{"formula": "cesium potassium manganese bromide CsK₂MnBr₅", "sg": "I4/mcm, #140", "xc": "r2SCAN+U+rVV10", "mean Bader basin volume (Cs) [Å³]": 37.6, "mean Bader basin volume (K) [Å³]": 21.6, "mean Bader basin volume (Mn) [Å³]": 14.8, "mean Bader basin volume (Br) [Å³]": 41.2}
{"formula": "Li5Ni3Ti2O10", "sg": "P-1", "xc": "r2SCAN+U", "mean Bader basin volume (Li) [Å³]": 2.9, "mean Bader basin volume (Ni) [Å³]": 8.1, "mean Bader basin volume (Ti) [Å³]": 6.7, "mean Bader basin volume (O) [Å³]": 12.4}